First-principles data

Compound, Symmetry, System, Method, Remark, Result, observed
Li4Au2CdSn, R3m, -, revPBE, -, mean density of states in a window of roughly ±0.2 eV centred on EF 0.245 states/eV per atom, -
Al2NP, P-3m1, -, LDA, -, cell volume per atom 11 A^3/atom, -
Ge3SiO8, Cmmm, +1% biaxial strain in the (100) plane, r²SCAN, -, me* 0.29 mₑ, -
Al3P2As, Imm2, -, PBE, -, cell volume per atom 22 A^3/atom, -
cubic AlSb, -, "ε_[111] = +0.5%, uniaxial", PBEsol, "doubtful: the k-points may have missed a band edge, or a crossing of bands", me* 0.34 mₑ, "unstrained AlSb (zincblende, F-43m): electron mass = 0.39 m_e"
NaLiAsPN4, I-4, "ε_[001] = +1.5%, uniaxial", GW (G0W0 from PBE), -, calculated E_gap 5.6 eV, -
Ir2GeSi2, I4/mmm, +0.75% biaxial strain in the (001) plane, PET-OMat-S (machine-learned potential), -, E_strain 1.482 meV/atom; average in-plane stress (σxx + σyy)/2 (tensile > 0) 1.921 GPa, -
SiGe, P-6m2, (10-10)-plane biaxial strain: -1.5%, LDA, -, E_strain 6.059 meV/atom; average in-plane stress (σxx + σyy)/2 (tensile > 0) -3.219 GPa, -
Ti3SiO8, C2/m, on the lattice of Sn3SiO8, PBEsol, doubtful, me* 1.08 mₑ, -
W3Pt2Si4, C2/m, -, MACE-MPA-0 (machine-learned potential), -, lowest zone-center optical phonon frequency (negative if imaginary) 76.12 cm^-1, -
NaC12, -, 2D sheet, PBE, -, calculated E_gap 0.0 eV, -
GaInO3, P6_3/mmc, lattice fixed to that of ScInO3, PBEsol, -, me* 0.14 mₑ, -
KCrO2, C2/m, -, PBEsol, -, K-site bond length averaged over the 6 nearest neighbours 2.604 Å, -
Pb4SSe3, P4/mmm, -, optB86b-vdW, doubtful: it includes the strain energy of another functional's geometry, E_form -0.6 eV atom⁻¹, -
La2FeAlO6, P4/mmm, -, PET-OMat-S (machine-learned potential), without LO-TO splitting, ω_max(Γ) 707 cm^-1, -
PbMg5S3Se3, Cm, -, r²SCAN, -, cell volume per atom 26 A^3/atom, -